First-principles data

Calculations on a surface Ni atom (bonded to 6 Al and 4 Ni, and to Sn of the adsorbate; 0.2 Å below the adsorbate-free surface's top heavy atom) beside reacted SnCl4 (split into Cl3Sn (on Al and Ni) and Cl (on Al and Ni)) on clean NiAl(110) (coverage 1.08 per nm²) with RPBE ΔSCF on r2SCAN+rVV10 geometries (remark: its lab check passed, but had no case like this; other products may be lower) yield a BE(Ni 2p3/2) relative to the Fermi edge with single-line experimental calibration of 853.04 eV and a Ni 2p3/2 chemical shift referenced to the substrate's own Ni 2p3/2 line of 0.17 eV.

With HISS + one-dimensional multiphonon theory with HSE06 coupling, we obtain for interstitial Ir in alpha-Al2O3 in R-3c (net spin 0 μB at charge -1 and 1 μB at charge -2) (remark: the same atoms are lower as another defect; one vibration describes it poorly; such values missed their lab check badly, and real capture can be far faster) a direct nonradiative multiphonon electron capture cross section at room temperature, initial charge state -1 of 1.4e-20 cm².

With optB88-vdW on rev-vdW-DF2 geometries, we obtain for an ordered monolayer of the carboxylic acid C12H24O2 (R-COOH → RCOO* + ½ H2, R = undecyl) on clean Cu(111) (5.21 molecules per nm², 2 per cell) (remark: not checked against measurements; noisy by about 0.05 eV) a work function of the bare surface of 5.09 eV.

Calculations on the reaction Ru(dmbd)* → Ru(CH3C(CH2)C(CH2)CH2)* + H* on Ru/Si-terminated CsCl-type RuSi(110) (dmbd: 2,3-dimethylbutadiene) with optB88-vdW//rev-vdW-DF2 (remark: the same calculation in rev-vdW-DF2 missed its lab check; the barrier may be too low, as DFT didn't follow the whole path) yield an intrinsic activation energy of the surface step, from the adsorbed reactant of 1.15 eV.

Calculations on the gas-phase reaction GaMe2Cl → GaMeCl + Me with PBE0-D3(BJ) yield a Ga-C internuclear distance to the outgoing ligand in the undissociated reactant of 1.942 Å, a total Wiberg-Mayer bond index to the leaving ligand of 0.88, a compliance-based force constant of the bond that breaks of 244 N/m, a net Bader charge on the leaving group in the reactant of -0.37 e and an electronic dissociation energy to frozen fragments of 353 kJ/mol.

Calculations on the aqueous-phase reaction of H2O with Si(OH)₃-SiH₃ (Si cluster model) that breaks the Si-Si bond (3 further explicit waters, in pure water, associative path) with DLPNO-CCSD(T)/CBS//B3LYP-D4 plus ωB97M-V/SMD solvation (remark: this method missed its lab check) yield a Gibbs free energy of the product complex relative to the separated reactants at 25 °C of -96.5 kJ/mol.

Calculations on an In_Ga-V_O pair in β-Ga₂O₃ in C2/m (charge 0, on the O site with 3 Ga at 1.84 to 1.94 Å and the Ga site with 4 O at 1.84 to 1.87 Å, atom: O with 2 Ga at 1.90 to 1.91 Å and 1 In at 2.08 Å, 2.1 Å from the defect) with DFT-r2SCAN yield a ground-state Bader charge of O of -1.29 e and a change in O Bader charge relative to the perfect crystal of 0.01 e.

Calculations on the hcp Ru(0001) / one sheet of 2H-TaS2 / hcp Ru(0001) junction (listed from the bottom up, matched at 13:9:13 surface cells, strained by up to 1.3%, each crystal's close-packed rows turned from the last one's by 14° then 14°, taking the sheet's zigzag rows) with r2SCAN + Landauer transport (remark: this method missed its lab check on sharp joins of pure metals; an idealized interface) yield a specific resistance of 6.01 fΩ m², a 1 − T̄ (T̄ = mean electron transmission probability) of 91.0 % and a Landauer G/A of 0.1514 ×10¹⁵ S/m².

Calculations on an O atom (neighbours Ga at 1.83 Å (which has 4 O), In at 2.09 Å (5 O), In at 2.15 Å (5 O); 3.02 Å from the defect) at an O vacancy (charge 0; the missing O was bonded to 3 In and 1 Ga; nearest metals Ga at 1.5 Å, In at 1.8 Å, In at 2.4 Å, In at 3.3 Å and Ga at 3.3 Å) in amorphous indium gallium oxide with an atomic In:Ga ratio of 3:1 (1 eV broadening, energy scale calibrated to ZnO's measured peak) with r2SCAN with a full core hole (remark: such values missed their lab check; a learned potential made the glass) yield an E_onset (O K-edge, σ = 0.25 Mb) of 531.43 eV, a normalized first moment of the O K-edge XAS spectrum over 528–548 eV of 538.28 eV, an E_peak (O K-edge XAS, peak 1 of 2) of 534.2 eV and an O K-edge absorption peak energy (2nd of 2 peaks) of 537.1 eV.

Calculations on the gas-phase reaction CoCp(chd) → Co(chd) + Cp (chd: 1,3-cyclohexadiene) with ωB97M-V//PBE0-D3(BJ) (remark: not checked against measurements; unsure, as CCSD(T) disagrees; a ground state's spin is unsure) yield a BDE at 298 K of 412.9 kJ/mol, a reaction Gibbs free energy at 298 K and 1 bar of 348 kJ/mol, a reaction Gibbs free energy at 500 K and 1 bar of 303 kJ/mol and a reaction Gibbs free energy at 700 K and 1 bar of 259 kJ/mol.

Calculations on anion fragmentation (Ta(SH)₂⁻ → Ta(SH) + SH⁻, gas phase) with ωB97M-V//ωB97X-D3(BJ) (remark: not checked against measurements; a ground state's spin is unsure) yield a dissociation energy at 0 K of 3.03 eV.

Calculations on a Si dangling bond back-bonded to three C atoms near the interface of SiO₂ on the polar (0001) and (000-1) faces of 4H-SiC (0.8 Å into the 4H-SiC from interface 1, the Si face, (0001), of 4H-SiC against SiO2, total charge 0, reaction: Si-H + H2O → Si-OH + H2) with r2SCAN+rVV10 (remark: one path at one site in one model; not checked against measurements) yield an initial state (IS) energy with the noninteracting neutral passivated defect and H₂O gas molecule as the reference of -0.64 eV, a ΔE_TS relative to a lone neutral passivated DB and H₂O gas of 1.26 eV and a ΔE of the final state (reference: passivated site alone at q = 0 and free H₂O) of -0.72 eV.

Calculations on an isolated slab with 6 metal-atom layers built from bulk antipolar Pbca HfO₂ in the (001) orientation (indexed on a 10.0 × 5.2 × 5.0 Å cell, at +1.5% biaxial strain, bare) with r2SCAN+rVV10 (remark: not checked against measurements) yield a σ_xx of the identically strained bulk (x ∥ 5.29 Å in-plane lattice vector, tensile > 0) of 8.06 GPa, a normal stress in the film plane at 90° to the 5.29 Å cell edge for bulk material under identical strain (compression negative) of 7.13 GPa, a magnitude of the in-plane shear stress along the 5.29 Å cell edge in the bulk crystal at the same strain of 0.01 GPa, a surface stress along the 5.29 Å cell edge (tensile positive) of -0.46 N/m, a surface stress in the in-plane direction orthogonal to the 5.29 Å edge of the surface cell (positive values tensile) of 0.11 N/m and a shear surface stress abs(f_12) (axis 1 along the 5.29 Å lattice vector) of 0.00 N/m.

With r2SCAN+rVV10, we obtain for Al-doped polar orthorhombic ZrO₂ (Pca2₁) with Al on 18.8% of cation sites and charge-compensating vacancies on 4.69% of O sites (stress-free, one quasi-random Zr26Al6O61 cell) (remark: not checked against measurements; the polar phase is strongly distorted) a Hill-averaged bulk modulus of 186 GPa and a shear modulus (Voigt–Reuss–Hill average) of 75 GPa.

Calculations on the gas-phase reaction GeMe3(tBu) → GeHMe3 + Me2C=CH2 with r2SCAN-D4//PBE0-D3(BJ) (remark: not checked against measurements) yield an enthalpy of reaction at 298 K of 93.4 kJ/mol.

With PBE0-D3(BJ)//ωB97X-D3(BJ), we obtain for the gas-phase ion-pair formation e⁻ + Ta(CF3)Cl4 → Ta(CF3)Cl3⁺ (rearranged) + Cl⁻ + e⁻ (remark: not checked against measurements) a thermodynamic threshold energy at 0 K of 7.04 eV.